DFT results

* uncovered (111) face of copper, surface Cu atom (bonded to 9 Cu, and to Cl of the adsorbate; 0.1 Å above the adsorbate-free surface's top heavy atom; one of 6 alike) beside reacted InCl3 (split into ClIn (on Cu) and 2 × Cl (on Cu)), adsorbed at a surface density of 1.14 × 10¹⁴ per cm²: r²SCAN on r²SCAN+rVV10 geometries (remark: other products may be lower) Bader charge of Cu (ground state) 0.14 e, Bader charge of Cu (with the core hole, counting its charge) 0.64 e, range of the initial-state Cu 2p3/2 shifts over the like atoms (highest less lowest) 0.11 eV